Calculations on MgVIr₂ (P4/mmm, no. 123) with r2SCAN meta-GGA yield a mean Bader charge (Mg) of 1.61 e, a mean Bader charge (V) of 1.34 e and a mean Bader charge (Ir) of -1.47 e. Calculations on YAlSi (I4₁md, no. 109) with r2SCAN meta-GGA yield a mean Bader charge (Y) of 1.56 e, a mean Bader charge (Al) of 1.12 e and a mean Bader charge (Si) of -2.69 e. Calculations on EuRh₆Si₄ (P6̄m2, no. 187) with r2SCAN meta-GGA yield a mean Bader charge (Eu) of 1.42 e, a mean Bader charge (Rh) of -0.68 e and a mean Bader charge (Si) of 0.66 e. With r2SCAN+rVV10, we obtain for Rb₃Sc₂HfTe₆ (C2/m, no. 12) a mean Bader charge (Rb) of 0.76 e, a mean Bader charge (Sc) of 1.67 e, a mean Bader charge (Hf) of 1.83 e and a mean Bader charge (Te) of -1.24 e. With r2SCAN meta-GGA, we obtain for Cu₅GeP (P4/mmm, no. 123) a mean Bader charge (Cu) of 0.17 e, a mean Bader charge (Ge) of -0.20 e and a mean Bader charge (P) of -0.66 e. With r2SCAN meta-GGA, we obtain for CdGaAlS₄ (I4̄, no. 82) a mean Bader charge (Cd) of 0.96 e, a mean Bader charge (Ga) of 1.34 e, a mean Bader charge (Al) of 2.34 e and a mean Bader charge (S) of -1.16 e. Calculations on ErMo₆S₈ (R3̄, no. 148) with r2SCAN meta-GGA yield a mean Bader charge (Er) of 2.02 e, a mean Bader charge (Mo) of 0.98 e and a mean Bader charge (S) of -0.99 e. With r2SCAN+rVV10, we obtain for C14H15N3 (P-1) a mean Bader charge (C) of 0.23 e, a mean Bader charge (H) of 0.04 e and a mean Bader charge (N) of -1.26 e.